r2SCAN predicts that tetragonal elemental tin (I4_1/amd) (white-tin-type structure, in tension along [100], other stresses relaxed) (remark: this method missed its lab check; the functionals may not fail in the same way; the crystal gives way abruptly) has a theoretical tensile strength, taken at the first true-stress peak of 2.51 GPa.

transition-state theory on rev-vdW-DF2 with r²SCAN+rVV10's prefactor gives a single Al adatom on bare rutile TiO2(110) (remark: the same calculation in r2SCAN+rVV10 missed its lab check on barriers; the adatom is metastable, as it's lower once it enters or rearranges the surface; depends on the slab's thickness) a single-path hopping rate in the most favorable direction at 25 °C of 5.3e+06 s⁻¹, a single-path hopping rate in the most favorable direction at 100 °C of 1.5e+08 s⁻¹, a single-path hopping rate in the most favorable direction at 250 °C of 7e+09 s⁻¹ and a single-path hopping rate in the most favorable direction at 400 °C of 6e+10 s⁻¹.

r2SCAN gives an O atom (bonded to 3 Ga at 1.88 to 1.92 Å) in indium gallium oxide (amorphous, 1 In per 2 Ga) (defect-free, quenched sample 5) (remark: such values missed their lab check; a learned potential made the glass) a C_Q (e²qQ/h) of ¹⁷O of 7.14 MHz and an asymmetry ηQ of the quadrupole coupling tensor of 0.11.

rev-vdW-DF2 gives an ordered monolayer of the phosphonic acid C12H27O3P (R-PO(OH)2 → RPO3H* + H*, R = dodecyl, H* on a surface anion) on pristine (001) facet of monoclinic-phase ZrO2 (3.73 molecules per nm², 1 per cell) (remark: this kind of calculation missed its lab check; such tilts were far too large; includes a rearrangement of the surface) a cant angle of the chains from the surface normal of 49 °.

r2SCAN predicts that P on Si's site near the interface of pseudomorphic Si0.5Ge0.5 on Si(001) (3.4 Å into the Si from interface 1) (remark: one site in one model; shallow levels aren't counted) has a q (E_VBM ≤ EF ≤ E_CBM, Si0.5Ge0.5) of 1 e.

rev-vdW-DF2 gives the band of the bend of OH bonded to two Hf (the highest in wavenumber of 3 such; one mode per cell) at the reacting site after the step O-H* + HfCl4 → O-HfCl3* + HCl on hydroxylated m-HfO2(-111) (2.3 terminal OH and 2.3 μ-OH per nm²) (1.3 nm² cell) (remark: such values missed their lab check in r2SCAN+rVV10; the product may have lower forms) a harmonic frequency ω of 1081 1/cm.

r²SCAN+rVV10 gives interstitial H inside the layer in free-standing monolayer GaS (remark: not checked against measurements) an E_f(q = 0), H2 gas reference of 1.59 eV.

HSE06 gives oxygen-site nitrogen neighboring silicon-site phosphorus in hafnon (hafnium(IV) silicate) (in its lowest form at each charge) (remark: the supercell may bias an open shell's anisotropy; not checked against measurements) a ΔE^f (q = +1, EF = Ev, hydrostatic, ΔV/V0 = -1.5%) of 10 meV, a ΔE^f (q = +1, EF = Ev, hydrostatic, ΔV/V0 = +1.5%) of -10 meV, a ΔE_form (-2% biaxial strain, (001) plane, q = +1, EF at VBM) of 70 meV, a ΔE_form (+2% biaxial strain, (001) plane, q = +1, EF at VBM) of -70 meV, a formation energy at -1% strain under [100] uniaxial stress relative to the unstrained crystal, charge state +1, energetically most favourable orientation, Fermi level at the valence band maximum of 3 meV and a formation energy at +1% strain under [100] uniaxial stress relative to the unstrained crystal, charge state +1, energetically most favourable orientation, Fermi level at the valence band maximum of -31 meV.

r2SCAN gives interstitial H near the interface of Al2O3 on cation-terminated In0.5Ga0.5As(001) (4.3 Å into the In0.5Ga0.5As from interface 1, the upper cation-terminated (001) face of In0.5Ga0.5As against Al2O3, bonded to 1 As at charge +1, bonded to 1 Ga at charge -1) (remark: one site in one model; one charge is only metastable; its depth differs with its charge; the same calculation in HSE06 missed its lab check) a thermodynamic charge transition level ε(+1/0) referenced to the In0.5Ga0.5As valence band maximum of 0.81 eV and a thermodynamic charge transition level ε(+1/-1) referenced to the In0.5Ga0.5As valence band maximum of 0.50 eV.

r²SCAN+rVV10 on rev-vdW-DF2 geometries gives an ordered monolayer of the sulfonic acid C6H6O3S (R-SO3H → RSO3* + H*, R = phenyl, H* on a surface anion) on pristine (10-10) face of GaN (3.04 molecules per nm², 1 per cell) (remark: this kind of calculation missed its lab check; such changes were mostly too negative) a Φ_coated − Φ_uncoated (step in E_vac at zero band bending) of -1.19 eV.

r²SCAN+rVV10 on rev-vdW-DF2 geometries gives an ordered monolayer of the alcohol C10H5F17O (R-OH → RO* + H*, R = 1H,1H,2H,2H-perfluorodecyl, H* on a surface anion) on pristine (100) face of MgO (remark: not checked against measurements; a small difference, which magnifies errors; at one density or more, protons moved, so the layer isn't quite the equation's product) a ΔE per added molecule (2.84 → 3.25 molecules/nm², ΔE < 0 favorable) of -3.3 eV and a ΔE per added molecule (3.25 → 3.79 molecules/nm², ΔE < 0 favorable) of -0.9 eV.

PBE0-D3(BJ)//ωB97X-D3(BJ) predicts that the gas-phase dissociative ionization e⁻ + Cu(OH)(iPr-amd) → Cu(iPr-amd) + OH⁺ + 2 e⁻ (iPr-amd: N,N'-diisopropylacetamidinato) (remark: not checked against measurements; the double hybrid and the other functionals disagree) has a thermochemical threshold at 0 K of 16.23 eV.